Computed values

compound & space group & system & method & remark & result \\
\hline
monoclinic Ag$_2$PO$_3$F & C2/c & - & HSE & - & high-frequency dielectric constant ε$_∞$ 3.10; index of refraction (n) 1.76; optical anisotropy Δn 0.055; reflectance in the transparent region below the gap 0.076; electronic polarizability 9.23 Å³ per formula unit \\
hexagonal KAuTe & P6$_3$/mmc & - & r²SCAN+SOC & The undoped crystal's own electrons and holes change the coefficient by 10 μV/K or more up to 10²⁰ per cm³ at 300 K, up to 10²⁰ at 600 K and up to 10²⁰ at 900 K, and the second set's often at heavier doping and lower temperature too. Those values, of which some even have their sign reversed, hang on the overlap, and on giving electrons and holes the same relaxation time. r2SCAN can close a real gap & Seebeck coefficient S of the undoped material at 300 K -51 uV/K; Seebeck coefficient S of the undoped material at 600 K -64 uV/K; Seebeck coefficient S of the undoped material at 900 K -60 uV/K \\
triclinic Sn$_2$B$_2$O$_5$ & P1 & - & r²SCAN & - & maximum polar-mode LO frequency ω$_{LO}$ 1379 cm⁻¹ \\
ScIn(BO3)2 & R-3 & at 600 K & r²SCAN & - & force from third-order IFCs as % of that from second-order IFCs at classical thermal displacements 19; % of heat-carrying phonon scattering from 4ph processes 8; coherences' conductivity κ$_C$ as a percentage of total lattice thermal conductivity 7 \\
clinopyroxene CaMnGe$_2$O$_6$ & - & - & r²SCAN+U & - & Ge–O nearest-neighbor distance 1.71 Å; Mn–O nearest-neighbor distance 2.12 Å; Ca–O nearest-neighbor distance 2.34 Å \\
Be2TeSe & P-4m2 & electrons & r²SCAN+SOC & - & thermopower at 900 K for a doping level of 1e+18 cm⁻³ -546 uV/K; thermopower at 900 K for a doping level of 1e+19 cm⁻³ -352 uV/K; thermopower at 900 K for a doping level of 1e+20 cm⁻³ -185 uV/K \\
monoclinic La$_2$Ti$_2$O$_7$ & C2/m & holes in the valence band & HSE06+SOC & - & thermopower at 900 K for a doping level of 1e+18 cm⁻³ 840 uV/K; thermopower at 900 K for a doping level of 1e+19 cm⁻³ 642 uV/K; thermopower at 900 K for a doping level of 1e+20 cm⁻³ 444 uV/K; thermopower at 900 K for a doping level of 1e+21 cm⁻³ 250 uV/K \\
BaErCuS3 & Cmcm & - & r²SCAN & - & Ba root mean square displacement (1D RMSD) at 0 K 0.041 Å; Er root mean square displacement (1D RMSD) at 0 K 0.034 Å; Cu root mean square displacement (1D RMSD) at 0 K 0.051 Å; S root mean square displacement (1D RMSD) at 0 K 0.050 Å \\
TlCl2 & I41/a & holes & r²SCAN+SOC & The holes are so heavy that they may hop rather than move in bands, which the calculation assumes & thermopower at 300 K for a doping level of 1e+18 cm⁻³ 731 uV/K; thermopower at 300 K for a doping level of 1e+19 cm⁻³ 532 uV/K; thermopower at 300 K for a doping level of 1e+20 cm⁻³ 334 uV/K; thermopower at 300 K for a doping level of 1e+21 cm⁻³ 134 uV/K \\
hexagonal Li$_3$P & P6$_3$/mmc & - & HSE06+SOC & - & Seebeck coefficient S of the undoped material at 900 K -380 uV/K \\
triclinic Sr$_2$B$_2$S$_5$ & P1 & - & r²SCAN and r²SCAN+rVV10 & - & refractive index with the optical electric field at polar angle 59° from the z-axis and azimuthal angle −25° from the x-axis 1.799; refractive index with the optical electric field at polar angle 88° from the z-axis and azimuthal angle 66° from the x-axis 2.020; refractive index with the optical electric field at polar angle 31° from the z-axis and azimuthal angle 160° from the x-axis 2.123 \\
tetragonal CaScS$_2$F & P4/nmm & - & r²SCAN & - & static dielectric constant ε$_0$ 17.6 \\